DFT results

- gas-phase dissociative ionization e⁻ + IrCp(C2H4) → IrCp⁺ + C2H4 + 2 e⁻: PBE0-D3(BJ)//ωB97X-D3(BJ) (remark: not checked against measurements) minimum energy thermochemically required for the reaction at 0 K 9.46 eV
- defect complex of an oxygen vacancy and an added fluorine atom near the a-Al2O3/a-InGaZnO4 heterointerface, at a depth of 5.1 Å in amorphous Al2O3 from interface 2: DFT-HSE06 (remark: one site in one model; shallow levels aren't counted) lowest-formation-energy charge state across the whole amorphous InGaZnO4 band gap 1 e
- electron-impact cracking of RuHF gas to RuF⁺ + H + 2e⁻: r²SCAN-D4//ωB97X-D3(BJ) (remark: not checked against measurements; a ground state's spin is unsure) minimum energy thermochemically required for the reaction at 0 K 11.02 eV
- fcc Cu(111) / 4 atomic planes of bcc Ta(110) / hcp Ru(0001) junction, films in order from the bottom, supercell of 25/18/22 surface cells, strained ≤ 1.4% to match, close-packed rows of each film at 10° then 5° to those of the film below: RPBE (remark: the same calculation in r2SCAN missed its lab check; an idealized interface) work of adhesion (between the lower Cu and the Ta) 2.79 J/m², work of adhesion between the tantalum and the upper ruthenium 4.57 J/m^2